First-principles data

* amorphous indium gallium zinc oxide with an atomic ratio of In:Ga:Zn = 1:3:6, O atom (bonded to 1 In, 1 Ga and 2 Zn at 1.93 to 2.10 Å), defect-free, quenched sample 2: HSE06 on r2SCAN geometries (remark: such values missed their lab check; a learned potential made the glass) nuclear quadrupole coupling constant C_Q of ¹⁷O -2.67 MHz
* bare TiN(100) versus hydroxylated monoclinic ZrO2(-111), with 4.5 bridging OH per nm², initial uptake of tetrakis(dimethylamido)zirconium after the inhibitor (dimethylamino)trimethylsilane (100 Pa; a layer with a one-molecule gap in each cell wherever it stays), precursor at 10 Pa: transition-state theory on optB88-vdW//r2SCAN+rVV10 (no better than guessing on published processes) (remark: r2SCAN+rVV10 missed its lab check on sticking probabilities; first steps on ideal surfaces, not a film's selectivity; this approach missed its lab check on selectivity) log₁₀ of the uptake-rate ratio of TiN(100) to ZrO<sub>2</sub> at 150 °C 2.9
* freestanding (101)-oriented tetragonal ZrO<sub>2</sub> (P42/nmc) thin film with a thickness of 5 cation layers, indexed on a 3.6 × 3.6 × 5.2 Å cell, with 1 × (O replaced by 2 F) on each face per 45 Å² cell: r2SCAN+rVV10 (remark: not checked against measurements) average nearest-neighbour bond length in cation plane 1 counted inwards from the surface (mean of upper and lower faces) 2.120 Å, average nearest-neighbour bond length in cation plane 2 counted inwards from the surface (mean of upper and lower faces) 2.156 Å, average nearest-neighbour bond length in cation plane 3 counted inwards from the surface (mean of upper and lower faces) 2.158 Å
* amorphous indium gallium zinc oxide with an atomic ratio of In:Ga:Zn = 3:1:1, O atom (bonded to 3 In and 1 Ga at 1.87 to 2.20 Å), defect-free, quenched sample 2: DFT (r2SCAN) (remark: such values missed their lab check; a learned potential made the glass) nuclear quadrupole coupling constant C_Q of ¹⁷O 2.54 MHz, quadrupolar asymmetry parameter η<sub>Q</sub> 0.39